Computed values

| crystal | space group | functional | remark | formation energy [eV per atom] |
|---|---|---|---|---|
| CuAg4 | Immm | SevenNet-l3i5 (machine-learned potential) | - | 0.06 |
| EuNiGe3 | I4mm | BEEF-vdW | doubtful: it includes the strain energy of another functional's geometry | -0.46 |
| MnFe4Co2Pd | I4/mmm | r2SCAN | - | -0.03 |
| Ca3Mg6Sb2PAs3 | P31m | r2SCAN | - | -1.03 |
| ScSbSTe2 | Imm2 | PBEsol | - | -0.65 |
| Ti3NbSi2 | Fmm2 | PET-OMat-S (machine-learned potential) | - | -0.68 |
| Fe7Ru | Fm-3m | SevenNet-l3i5 (machine-learned potential) | - | 0.05 |
| Al5SiS4 | I4/m | r2SCAN | doubtful: this method may have relaxed the cell to another structure than the given one | -0.53 |
| Ti5WNi4 | P4/mmm | PBEsol | - | -0.30 |
| V2FePt9 | P4/mmm | BEEF-vdW | - | -0.34 |
| Zr8Ir5RhPd2 | Cm | vdW-DF2 | doubtful: it includes the strain energy of another functional's geometry | -0.81 |
| ZrTeSe2 | Pm | HSE06+D3(BJ) | doubtful: it includes the strain energy of another functional's geometry | -1.09 |
| Zr6PtAl2 | P-62m | PBEsol | - | -0.50 |
| ordered In0.5Al0.5Cl3 | C2 | vdW-DF2 | - | -1.51 |
| RbAg2AuSe2 | C2/m | HSE06 | - | -0.54 |
| La2Fe3ZnSb4 | P-4m2 | PBEsol | - | -0.39 |